compound	space group	theory	remark	ΔH_f [eV per atom]
Ti2MnSe3S3	Cm	LDA	doubtful: it includes the strain energy of another functional's geometry	-1.11